1. O3PbRu in P21/m, monoclinic, 2 GPa: rVV10 (remark: doubtful) electron effective mass 3.10 electron masses
2. Cs2H2SSe in P-1, triclinic, 1.5 GPa: MGGAC electron effective mass 0.51 electron masses
3. Rb3ReO4 in Imm2: PBEsol electron effective mass 2.12 electron masses
4. ordered Sr0.5Ca0.5SO4 in R-3, rhombohedral: LAK electron effective mass 0.48 electron masses
5. Ge2C3 in C2/m, on the lattice of Si2C3: GFN1-xTB (tight binding) electron effective mass 0.41 electron masses
6. 4H-germanium carbide in P63mc, hexagonal, [0001] axis strained uniaxially by -1.5%: GFN1-xTB (tight binding) electron effective mass 0.37 electron masses
7. ordered LaTa0.5Nb0.5O4 in P2, monoclinic, shear strain of +2.25% between the [100] and [010] directions: PBEsol electron effective mass 2.32 electron masses
8. gamma-glycine (C2H5NO2): rVV10 electron effective mass 2.28 electron masses
9. CsNbCl6 in R-3m: PBEsol electron effective mass 1.00 electron masses
10. YbCl2 (ytterbium(II) chloride) in P-3m1, trigonal: TM electron effective mass 0.40 electron masses
11. CsHgSe3Y in Cmcm, orthorhombic, [010] axis strained uniaxially by +0.75%: vdW-DF-C09 electron effective mass 0.22 electron masses
12. C16H4Cl4P4 in P-1, triclinic: rVV10 (remark: doubtful) electron effective mass 1.41 electron masses
13. KTaF6 (potassium hexafluorotantalate) in R-3m, rhombohedral: r2SCAN (remark: doubtful) electron effective mass 6.26 electron masses
14. Br2Cl2MgRb2 in I4/mmm, tetragonal, using the Cs2MgBr2Cl2 cell parameters: r2SCAN+SOC electron effective mass 0.39 electron masses
15. vacancy-ordered double perovskite cesium tellurium bromide: HSE06 electron effective mass 0.48 electron masses
16. gahnite (zinc aluminate), [110] axis strained uniaxially by -1%: LAK electron effective mass 0.38 electron masses